Computed values

## wurtzite GaN, N interstitial (N(i)), total spin moment of 1 μB in the 0 charge state and 0 μB in the -1 charge state
HSE06 + one-dimensional multiphonon theory results
remark: other routes probably dominate; such values missed their lab check badly, and real capture can be far faster
direct nonradiative multiphonon hole capture cross section at T = 450 K, initial charge state -1: 2.2e-23 cm²
hole capture coefficient C_p at 300 K by direct multiphonon capture, initial charge state -1: 2.4e-17 cm³/s
thermal activation energy of σ_p near 300 K, hole capture by the defect in charge state -1: 0.11 eV